substitutional P on the Ti site 1.3 Å below the Si-terminated C49-TiSi2(021) surface, axes a < c < b, P relaxes off the site
functional: RPBE on rescaled rev-vdW-DF2 geometries
remark: the same calculation in rev-vdW-DF2 missed its lab check on pure metals; the real surface would probably be partly covered by its own adatoms; metastable, as the impurity lies lower away from the site
substitution energy (P taken from gaseous PH3 minus 3/2 H2, Ti returned to solid Ti): 2.40 eV

As in place of one N atom in the top plane of the N-terminated ε-TaN(10-11) surface, optimized geometry has As off its nominal site
functional: r²SCAN+rVV10 on rescaled rev-vdW-DF2 geometries
remark: the same calculation in rev-vdW-DF2 missed its lab check on pure metals; metastable, as the impurity lies lower away from the site
substitution energy (As taken from gaseous AsH3 minus 3/2 H2, N returned to gaseous NH3 minus 3/2 H2): -0.43 eV
segregation energy (from the like site 4.8 Å deep, negative if this site is favored): -5.26 eV

W substituting for one Mo atom at a depth of 1.7 Å in Si-terminated hexagonal MoSi2(10-11)
functional: RPBE on rescaled rev-vdW-DF2 geometries
remark: the same calculation in rev-vdW-DF2 missed its lab check on pure metals
substitution energy (W taken from solid W, Mo returned to solid Mo): 0.49 eV
segregation energy (from the like site 4.6 Å deep, negative if this site is favored): -0.01 eV

Hf in place of one Co atom 0.9 Å below the Co/Si-terminated CoSi(100) surface
functional: BEEF-vdW on rescaled rev-vdW-DF2 geometries
remark: the same calculation in rev-vdW-DF2 missed its lab check on pure metals; the clean slab may be magnetic
substitution energy (Hf taken from solid Hf, Co returned to ferromagnetic solid Co): 0.18 eV

single chlorine solute atom on a substitutional site 4.4 Å below the (110) surface of molybdenum
functional: BEEF-vdW on rescaled rev-vdW-DF2 geometries
remark: the same calculation in rev-vdW-DF2 missed its lab check on pure metals
substitution energy (Cl taken from gaseous HCl minus ½ H2, Mo returned to solid Mo): 3.92 eV

Ru in place of one Rh atom 0.7 Å below the stepped Rh(211) surface
functional: RPBE on rescaled rev-vdW-DF2 geometries
remark: the same calculation in rev-vdW-DF2 missed its lab check on pure metals
substitution energy (Ru taken from solid Ru, Rh returned to solid Rh): 0.24 eV
segregation energy (from the like site 4.5 Å deep, negative if this site is favored): 0.19 eV

single F-for-Ni substitution 5.0 Å under the mixed Ni–Si termination of NiSi(010), off-site relaxation of F, indices for a cell with b < a < c
functional: r²SCAN+rVV10 on rescaled rev-vdW-DF2 geometries
remark: the same calculation in rev-vdW-DF2 missed its lab check on pure metals
substitution energy (F taken from gaseous HF minus ½ H2, Ni returned to ferromagnetic solid Ni): 3.41 eV

single nitrogen solute atom on a substitutional site 3.7 Å below the (110) surface of copper, optimized geometry has N off its nominal site
functional: BEEF-vdW on rescaled rev-vdW-DF2 geometries
remark: the same calculation in rev-vdW-DF2 missed its lab check on pure metals
substitution energy (N taken from gaseous NH3 minus 3/2 H2, Cu returned to solid Cu): 3.60 eV

B substituting for one Al atom in the outermost atomic layer of Al-terminated RuAl(100)
functional: rev-vdW-DF2
remark: this method missed its lab check on pure metals; run without spin, though it may be magnetic
substitution energy (B taken from gaseous BH3 minus 3/2 H2, Al returned to solid Al): -0.55 eV
segregation energy (from the like site 5.8 Å deep, negative if this site is favored): -1.55 eV

O in place of one Ru atom 4.6 Å below the Ru(10-10) surface, O relaxes off the site
functional: r²SCAN+rVV10 on rescaled rev-vdW-DF2 geometries
remark: the same calculation in rev-vdW-DF2 missed its lab check on pure metals
substitution energy (O taken from gaseous H2O minus H2, Ru returned to solid Ru): 3.80 eV

one C-for-Al substitution 4.0 Å deep in Al3Ti(110) with Al termination, optimized geometry has C off its nominal site
functional: RPBE on rescaled rev-vdW-DF2 geometries
remark: the same calculation in rev-vdW-DF2 missed its lab check on pure metals
substitution energy (C taken from gaseous CH4 minus 2 H2, Al returned to solid Al): 3.51 eV

one N-for-Si substitution 5.3 Å deep in ZrSi2(021) with Si termination, axes c < a < b
functional: r²SCAN+rVV10 on rescaled rev-vdW-DF2 geometries
remark: the same calculation in rev-vdW-DF2 missed its lab check on pure metals
substitution energy (N taken from gaseous NH3 minus 3/2 H2, Si returned to solid Si): 3.05 eV